First-principles data

MACE-MPA-0 (machine-learned potential) run on Al7N2P4As [No. 160] finished: elastic constant C44 = 35.22 GPa, VRH Poisson's ratio = 0.331, empirically estimated Vickers hardness = 5.641 GPa, longitudinal wave speed c_L in a polycrystal = 7.354 km/s, v_t (polycrystal) = 3.693 km/s, θ_D from elastic constants = 470.5 K